## AsBi₄Sb₃ (#160)
PBEsol results
ΔE_mix vs. R3m BiSb and R3m BiAs: 16.62 meV atom⁻¹

## C (R-3m), sheet, 4 layers
rev-vdW-DF2 results
remark: doubtful
WF: 4.4 eV
experiment: C (graphene): work function 4.56 eV (monolayer, one layer, transferred onto Al2O3/Al foil, KPFM)

## (001)-oriented S₂Si surface (#205), 11.4 Å thick film
MS2 results
remark: doubtful: it includes the strain energy of another functional's geometry
surface energy per unit area: -1.5 J/m²

## (110)-oriented zincblende GeSn surface, film thickness: 8.6 Å, termination: H
PBEsol results
z_max − z_min of the non-H nuclei in the slab: 6.395 angstrom
shortest distance between non-H atoms: 2.623 angstrom

## CoAgIr (Imm2), (100) surface, 6.7 Å film
PBEsol results
remark: doubtful
spin polarization P close to the Fermi level: -49.67 %

## (112̄0)-oriented AlBaHSi surface (#156), 10.8 Å thick film
PBEsol results
EA: 3.3 eV

## AgAl₆AuLa₂ (#35), In_Al (next to 1 Ag and 4 Al), 1/18 substitution
PBEsol results
cell length a: 6.148 angstrom
length of lattice vector b: 6.160 angstrom
unit cell dimension c: 10.96 angstrom
average distance from the dopant site to its 5 nearest neighbors: 2.759 angstrom
relative change in mean atomic volume: 1.136 %

## AlIn₂N₆Sc₃ (#8)
r2SCAN results
calculated density: 5.789 g/cm^3
average nearest-neighbour interatomic distance: 2.186 angstrom
cell length a: 16.43 angstrom
length of lattice vector b: 3.192 angstrom
unit cell dimension c: 5.522 angstrom
interaxial angle β in the conventional cell: 109.6 degrees